Formula; Case; Theory; Remark; Result
SiGe (F-43m) with Bi on 0.926% of the Si sites (2.2×10²⁰ cm⁻³); ordered alloy, periodic array of neutral dopants, at the undoped r2SCAN lattice, no spin-orbit coupling; TASK on r²SCAN geometries; not checked against measurements; "L-valley energy relative to the conduction band minimum in the undoped host 0.541 eV; dopant-induced change in the L-valley offset from the conduction band edge 0.005 eV"
reaction Ir(acac)3(g) + 15/2 H2(g) → Ir(s) + 6 CO(g) + 9 CH4(g); acac: acetylacetonate; ωB97M(2) with measured sublimation enthalpies; the same calculation in ωB97M-V missed its lab check; ΔH_rxn(298 K) -2.47 eV
the reaction H2* → 2 H* on Co/Si-terminated CoSi2(110); -; RPBE//rev-vdW-DF2; -; "forward activation barrier from the adsorbed reactant 0.24 eV; saddle-point energy with respect to the gaseous reactant 0.02 eV"
bixbyite (Ia-3) In2O3 with a hydroxylated (111) face carrying bridging OH at an areal density of 3.4 nm⁻²; "O atom (in CH3O3S; bonded to S, and to In of the surface; one of 3 alike) of the adsorbed product of the step OH* + MeSO3H → O3SMe* + H2O, adsorption density 0.56 nm⁻²"; PBEsol ΔSCF on r²SCAN+rVV10 geometries; "its lab check passed, but had no case like this; the product may have lower forms"; "O 1s core-electron binding energy (CEBE) from the adsorbate-free substrate's vacuum level on a scale anchored to one measured line 536.82 eV; XPS chemical shift of O 1s from the substrate component 2.76 eV"